First-principles data

* SnGeSe2, Bi substituting for Se (next to 2 Ge and 1 Sn) in a sheet, 1 in 16: DFT-LDA (remark: doubtful: it includes the strain energy of another functional's geometry) substitution energy E_sub 1.35 eV
* TiAu₂Cu (P4/mmm), mercury-for-gold substitution, 1 in 16: PET-OMat-S (machine-learned potential) substitution energy E_sub 0.70 eV
* CaPd6Bi (P4/mmm), Ti substituting for Ca, 1 in 4: DFT-LDA (remark: doubtful: it includes the strain energy of another functional's geometry) substitution energy E_sub -0.68 eV
* Ga₃Al₄P₆As (Cm), lead-for-gallium substitution (site 1 of 3), 1 in 9: DFT-LDA (remark: doubtful: it includes the strain energy of another functional's geometry) substitution energy E_sub 2.24 eV
* Rb₂PtBr₂I₄ (I4/mmm), chlorine-for-bromine substitution, 1 in 8: HSE (remark: doubtful: it includes the strain energy of another functional's geometry) substitution energy E_sub -0.16 eV
* BiO₂ (Pnna), germanium-for-bismuth substitution (site 1 of 2), 1 in 16: PET-MAD-S 1.6 (machine-learned potential) substitution energy E_sub 0.04 eV
* MgZn₂O₃ (Pm), cadmium-for-zinc substitution (site 4 of 4), 1 in 16: HSE (remark: doubtful: it includes the strain energy of another functional's geometry) substitution energy E_sub 1.24 eV
* ordered W₁.₅Mo₁.₅Al (Pmm2), indium-for-aluminum substitution (site 1 of 2), 1 in 8: rev-vdW-DF2 (remark: doubtful: it includes the strain energy of another functional's geometry) substitution energy E_sub 1.87 eV
* K₄Ta₃NbO₁₂ (R3̄m), calcium-for-potassium substitution (site 1 of 2), 1 in 8: GGA-PBEsol substitution energy E_sub -1.74 eV
* O1-NiO₂, copper-for-nickel substitution, 1 in 9: rVV10 substitution energy E_sub 1.93 eV
* In₄SSe₂Te₃ (Cm), bismuth-for-tellurium substitution (site 1 of 3), 1 in 9: r²SCAN+D3(BJ) substitution energy E_sub 1.28 eV
* Fe₃Al₂Si₃ (P1̄), tin-for-silicon substitution (6-fold site), 1 in 12: AM05 (remark: doubtful: it includes the strain energy of another functional's geometry) substitution energy E_sub 1.78 eV
* Sn6S2SeTe3 (C2/m), Br substituting for Te (site 2 of 2), 1 in 9: r²SCAN+rVV10 (remark: doubtful: the cells may differ in a second way, such as a distortion that only some of them made, so their differences needn't come from the stated change) substitution energy E_sub -0.28 eV
* YScN2 (P2/m), O substituting for N (site 2 of 4), 1 in 12: optB88-vdW (remark: doubtful: it includes the strain energy of another functional's geometry) substitution energy E_sub -3.32 eV
* 2H-NbS₂, fluorine-for-sulfur substitution, 1 in 16: PET-MAD-S 1.6 (machine-learned potential) (remark: doubtful: it includes the strain energy of another functional's geometry) substitution energy E_sub -2.38 eV
* Pt8In2P (Cmmm), Sn substituting for In, 1 in 6: GGA-PBEsol substitution energy E_sub -0.10 eV
* Ga₃Al₅As₄Sb₄ (R3m), sulfur-for-antimony substitution (site 4 of 4), 1 in 12: SevenNet-0 (machine-learned potential) substitution energy E_sub -1.14 eV
* Mn₃Rh₂Se₈ (C2/m), molybdenum-for-manganese substitution (site 1 of 2), 1 in 6: PET-OMat-S (machine-learned potential) (remark: not the ground state) substitution energy E_sub 1.48 eV
* Ag₃BiSe₄ (Pmn2₁), arsenic-for-selenium substitution (site 1 of 3), 1 in 16: r²SCAN+SOC (remark: doubtful: it includes the strain energy of another functional's geometry) substitution energy E_sub 0.92 eV
* TiSi₂ (P3₂12), silver-for-silicon substitution, 1 in 18: PET-OMat-S (machine-learned potential) substitution energy E_sub 1.84 eV
* FePt₃ (P4/mmm), manganese-for-iron substitution, 1 in 8: MACE-MPA-0 (machine-learned potential) substitution energy E_sub -0.64 eV
* Hf₂TaS₅Te (P3m1), selenium-for-sulfur substitution (site 4 of 5), 1 in 20: r²SCAN (remark: doubtful: it includes the strain energy of another functional's geometry) substitution energy E_sub 0.46 eV
* epsilon-InSe, cadmium-for-selenium substitution (site 1 of 2), 1 in 16: MACE-MPA-0 (machine-learned potential) (remark: doubtful: it includes the strain energy of another functional's geometry) substitution energy E_sub 2.09 eV
* TaPd (P4/nmm), Na substituting for Ta, 1 in 16: r²SCAN substitution energy E_sub 2.11 eV